Computed values

r2SCAN+rVV10 predicts that Ca₈Cd₇As₆Se₆ [Pm] has a ρ_calc of 4.97 g/cm3, an energy relative to competing phases of 31 meV per atom and an energy of cohesion of 3.59 eV/atom.

r²SCAN gives Ca₃LaH₉ [Cm] a Young's modulus of elasticity of 84 GPa.

derived from HSE06, and from the study of doping limits (r2SCAN+rVV10, against HSE06's band edges) gives AlSb [Pm-3n] a doping-limit window width of 2.04 eV.

r²SCAN gives Zr7MoN8 [Fm-3m] a volume of 11.8 Å3/atom.

r²SCAN predicts that boron at an interstitial site (Bᵢ) in Y₈Rh₃Pd₂₁ [P4/mmm] has a binding energy of an extra boron atom to the host lattice of 3.17 eV, a volume change on inserting one B atom of 4.4 Å³ and a net spin moment change of the simulation cell after inserting one boron atom of 3.23 μB.

r²SCAN gives V₄CrRu₆Te [I4/mmm] (remark: the magnetic order is undecided) a maximum on-site magnetic moment of 2.27 μB, a magnetic polarization J of 0.00 T, an absolute spin polarisation at the Fermi level of 0.00 % and a lowest energy among non-FM spin configurations, referenced to FM of -1 meV per magnetic atom.

r2SCAN+rVV10 predicts that Cd₂Ni(BF₄)₂F₆ [P-3] has a calculated band gap of 2.34 eV.

HSE gives Zr₃MoSi₄O₁₆ [Pmm2] a calculated band gap of 2.76 eV.